DFT results

We ran DFT (r2SCAN) on zircon-type LuPO4 (space group No. 141) and found that its rms displacement of Lu along c at 298 K is 0.052 angstrom, its Lu RMS displacement ⊥ c at 298 K is 0.062 angstrom, its rms displacement of P along c at 298 K is 0.049 angstrom, its P RMS displacement ⊥ c at 298 K is 0.061 angstrom, its rms displacement of O along c at 298 K is 0.068 angstrom and its O RMS displacement ⊥ c at 298 K is 0.083 angstrom.
We ran r2SCAN+U on Zn2CoTeO6 (space group C2/c) (at 600 K) and found that its intragrain lattice thermal conductivity along a for a grain size of 100 nm is 2.3 W/mK, its b-axis κph within one 100 nm crystallite is 3.5 W/mK and its κL ∥ c (within one 100 nm grain) is 4.3 W/mK.